Crystal  Space group  Functional  net spin moment [μ_B/atom]
KVO2 (potassium vanadium oxide)  R-3m  r²SCAN  0.00
LuPtP (lutetium platinum phosphide)  P-6m2  r²SCAN  0.00
TlVO3 (thallium vanadium oxide)  Pbcm  HSE  0.00
Li4Ca4Sb3As  P-62m  r²SCAN+rVV10  0.00
CsRbSn2I5Br  Pmc21  r²SCAN+rVV10  0.00
Ca2NF  Pnma  revTPSS  0.00
Ca5IrIn2 intermetallic  I4/mcm  r²SCAN  0.00
Sb25Te12  P-3m1  r²SCAN+D4  0.00
Hf8Hg3B4Bi5  P-6m2  r²SCAN+rVV10  0.00
NbCrSi (niobium chromium silicide)  P-62m  r²SCAN  0.73
As2P9  C2/c  vdW-DF3-opt2  0.00
ThV2O7 (thorium vanadium oxide)  Pmmn  r²SCAN+U  0.00
In8Ga8Al16O47Te  P1  HSE  0.00
Zn2AuRe2SbO14  P-31c  r²SCAN+rVV10  0.00
Mn4Ni9Hg6 intermetallic  P4/m  r²SCAN  1.06
Ag2CdSiO4  Pc  r²SCAN+rVV10  0.00
MgSi4C4O  P3m1  r²SCAN+rVV10  0.00
orthorhombic LaScO3  Pnma  HSE  0.00
YHf3Sb2  P4/nmm  r²SCAN  0.00
Mg2Zn3TeS4  P21  r²SCAN  0.00
ZnAu2O4  Fddd  r²SCAN  0.00
Ga4Sn3O12 (gallium tin oxide)  C2/m  HSE  0.00
La2Bi4Sn6O21 (lanthanum bismuth tin oxide)  I-42d  r²SCAN  0.00
W5Si3  P4/nmm  r²SCAN  0.00
CdAl2Te4 (cadmium aluminum telluride)  Pmn21  r²SCAN+rVV10  0.00
Ti14W4B4C17  R-3m  r²SCAN  0.00
Cu3GaS4 (copper gallium sulfide)  I-42m  r²SCAN  0.00
YBO3  R-3c  r²SCAN+rVV10  0.00
BaMg3(PO4)2(SO4)  P-3  r²SCAN+rVV10  0.00
CrW6Mo7Te28 (chromium tungsten molybdenum telluride)  P-6  r²SCAN+rVV10  0.00
Mn2FeNiAl4  C2/m  r²SCAN  0.00
Mg4ZnO5 (magnesium zinc oxide)  I4/m  r²SCAN+rVV10  0.00